Compound, Space group, Method, Shear modulus μ [GPa], E [GPa]
AlBO3, "C2/c, no. 15", r2SCAN, 152, 375
W2Si, "Fddd, no. 70", r2SCAN, 162, 412